Simulation summary

Task: estimate the r2SCAN+rVV10 result for Y₂Ti₂O₅S₂ [I4/mmm].
Answer: pressure dependence of the mean index of refraction d⟨n⟩/dP -0.44 10⁻³ per GPa, maximum stress-optic coefficient 3.52 per TPa, max. AOFM for longitudinal acoustic waves 0.32 10⁻¹⁵ s³/kg and highest value of the Brillouin figure n⁷p²/(ρv) 51.0 10⁻⁹ m² s/kg

Q: What does r2SCAN give for SrGa₂N₂ [R3̄m]?
A: The crystallographic density D_x is 5.90 g/cm³, the formation energy with respect to competing phases is 130 meV per atom and the cohesive energy is 3.99 eV/atom.

Q: What does r2SCAN give for Zr₈Re [C2/m]?
A: The E_f is -0.05 eV/atom.

Task: estimate the r2SCAN, with independent particles result for MnP-type IrSi [Pnma].
Answer: k_film(193 nm) 2.11, film refractive index at 193 nm 2.78 and thickness for OD 3 at 193 nm 48 nm